Calculated properties

Formula; Symmetry; Case; Method; Remark; Spin-up minus spin-down electron count in the atom's Voronoi cell [electrons]
HfZrO4 (HZO); Pc; F dopant on an O site next to an Y dopant on a Hf site, polar orthorhombic phase, Hf and Zr in alternate (001) planes, charge -1, spin 1/2, on the O site with 1 Hf and 2 Zr at a mean 2.11 Å, about C1 symmetry, nucleus: Y with 7 O at 2.15 to 3.00 Å and 1 F at 2.32 Å, part of the defect, 3.9 Å from the atom with the most spin; r²SCAN on HSE06 geometries; this charge is never the stable one; 0.001
4H-silicon carbide; -; Ga dopant on a Si site next to interstitial C, 4H polytype, charge 0, spin 1/2, on the quasi-cubic site of Si, about Cs symmetry, nucleus: C with 3 Si at 1.85 to 1.86 Å and 1 Ga at 1.96 Å, 2.86 Å from the atom with the most spin, mean of 2 alike; r²SCAN on HSE06 geometries; -; 0.009